DFT results

Calculations on P substituting for O in ZnCr2O4 (I41/amd) (1 in 16) with r²SCAN yield a cell length a of 5.986 Å, a c of 8.338 Å, a mean distance between the dopant and its 4 nearest neighbours of 2.247 Å and a relative change in volume per atom of 3.840 %. With GGA-PBE, we obtain for the neutral Ge(Si) defect (site 5 of 5) in monoclinic Si₅C₃Ge₂ (Cm, monoclinic) (cell size N_atoms = 30) an electronic DOS in a window of about ±0.4 eV centered on the Fermi energy of 0.220 states/eV per atom. With GGA-PBEsol, we obtain for monoclinic SrTaNb₂C₆ (Cm, monoclinic) a theoretical bandgap of 0.0 eV. With r²SCAN, we obtain for tetragonal AgCuIn₄ (I422, tetragonal) (remark: doubtful: it includes the strain energy of another functional's geometry) a ΔEf of 0.0 eV/atom. With PBE0@PBE, we obtain for the neutral V(Si) defect in rhombohedral Hf₃Si₃N₈ (R3, rhombohedral) (cell size N_atoms = 28) a theoretical gap between the highest occupied and lowest unoccupied levels of 2.012 eV, a total spin magnetic moment of the cell of 2 μ_B and a largest on-site spin moment of 0.211 μ_B. Calculations on the neutral V(Se) defect in tetragonal ThGeSe (I4/mmm, tetragonal) (30-atom host supercell, chemical potentials taken from the elemental phases) with GGA-PBEsol yield a formation energy E_f of 4.1 eV. Calculations on Al8As3PSb4 (I-4m2) with GGA-PBEsol yield a hole conductivity effective mass (directional harmonic mean) of 0.199 m_0, a Hill shear modulus of 33.76 GPa, a VRH Young's modulus of 85.94 GPa, a highest zone-center phonon frequency of the computed cell of 368.9 cm-1, an Al₂AsSb–Al₂PSb mixing energy (P-4m2 endmembers as reference) of 1.292 meV per atom and a VRH Poisson's ratio of 0.273. Calculations on a neutral Al vacancy in InAlPAs (Pmm2) (32-atom cell, from the pure elements) with PET-OMat-S (machine-learned potential) yield a formation energy E_f of 4.1 eV. Calculations on a sheet of BN (Fmm2) (2 layers) with HSE06@PBE yield a theoretical bandgap of 5.4 eV. As measured, BN (hexagonal, P63/mmc) has a band gap of 5.9 eV (monolayer, 298 K, approximate value). Calculations on monoclinic In₂Ga₂BAlAs₆ (Cm, monoclinic) with PET-MAD-S 1.6 (machine-learned potential) yield a volume of 23 Å³ per atom. Calculations on a (11-20) slab of trigonal B₂PSb (P3m1, trigonal) (6.9 Å thick) with GGA-PBE yield a theoretical minimum direct band gap of 0.873 eV. Calculations on a (100) slab of tetragonal Sr₂ZrSnO₆ (P4/mbm, tetragonal) (5.8 Å thick) with r²SCAN yield a specific surface energy of 1.2 J/m². With LDA, we obtain for a slab model of the (001) surface of MgCuAl₂ (approx. thickness 14 Å, Cd instead of the outermost Al) an electronic DOS in a window of about ±0.2 eV centered on the Fermi energy of 0.387 states/eV per atom. Calculations on CsBrF6 (R-3) with GGA-PBEsol yield a ΔEf of -1.6 eV/atom. Calculations on vanadium substituting for Sn in stannite Cu₂CdSnSe₄ (1 out of 4) with GGA-PBEsol yield a cell length a of 5.781 Å, a c of 11.29 Å, a mean distance between the dopant and its 4 nearest neighbours of 2.367 Å and a relative change in volume per atom of -1.970 %. Calculations on a (010) slab of monoclinic SnGe₄Se₂Te₃ (Cm, monoclinic) (8.2 Å thick) with PET-MAD-S 1.6 (machine-learned potential) yield a specific surface energy of 0.3 J/m².